gaseous Si(OH)(OMe)3, name: hydroxytrimethoxysilane by G0W0@ωB97X-D3(BJ)//ωB97X-D3(BJ) (remark: not checked against measurements) => binding energy of occupied level 15, counted from the highest, with levels of like energy grouped 22.5 eV, binding energy of occupied level 16, counted from the highest, with levels of like energy grouped 22.9 eV, binding energy of occupied level 17, counted from the highest, with levels of like energy grouped 31.1 eV, binding energy of occupied level 18, counted from the highest, with levels of like energy grouped 32.1 eV